Sc2Mo2C3 (C2/m) | OFR2 | calculated band gap: 0.0 eV
ilmenite-type ZnGeO3 (R-3) | SevenNet-0 (machine-learned potential) | volume: 10 A^3/atom